Calculated properties

In1 Mg1 Sc1 Zn1 in Pmmm | HSE12s | compression modulus: 62 GPa